a-HfO2 with a surface OH coverage of 6.7 per nm², diethylzinc adsorbed on a full inhibitor layer of butanethiol (bound by BuSH + OH* → C4H9S* + H2O; 3.3 per nm²), surface cell area 1.19 nm², p = 10 Pa; transition-state theory on HSE06-D3(BJ)//r2SCAN+rVV10 (remark: not checked against measurements; one patch of a glass that a learned potential made; with estimated vibrations); log10 of the equilibrium fractional coverage of the molecular (non-dissociated) precursor state at 250 °C, ignoring its reactions: -7.6